Q: What does PBEsol+DMFT give for PdO2F2 (P-1)?
A: The calculated band-gap energy is 1.25 eV.

Q: What does PBEsol+DMFT give for NiPt2Ru3 (P3m1)?
A: The largest screened d-shell local moment in the paramagnetic phase is 0.231 Bohr magnetons, the largest instantaneous d-shell moment m_inst is 1.611 Bohr magnetons and the quasiparticle mass enhancement is 1.299.

Q: What does r²SCAN give for Li3NaK8Sb4 (Imm2)?
A: The mean atomic volume is 35.1 Å³ per atom.

Task: estimate the GGA-PBEsol result for TaW4Nb5 (P4/mmm).
Answer: bulk elastic modulus 235 GPa

Task: estimate the r²SCAN result for Ir2MnGe (Fm-3m).
Answer: average DOS within approximately ±0.2 eV of the Fermi level 0.307 states/eV per atom, average vF 5.131 10⁵ m/s, spin polarization ratio near the Fermi energy 95.36 % and highest spin magnetic moment among all atomic sites 3.749 Bohr magnetons

Task: estimate the Stillinger-Weber (force field) result for Cd3HgS3Se (Amm2).
Answer: lowest ω_opt(Γ) (< 0 if imaginary) 70.27 cm^-1

Q: What does PET-OMat-S (machine-learned potential) give for Pb2CdPd3Y3 (Amm2)?
A: The bulk elastic modulus is 75 GPa.

Task: estimate the PBEsol+DMFT result for Pd2Co3Ge3 (P3m1).
Answer: largest screened d-shell local moment in the paramagnetic phase 0.682 Bohr magnetons, largest instantaneous d-shell moment m_inst 1.550 Bohr magnetons and quasiparticle mass enhancement 1.991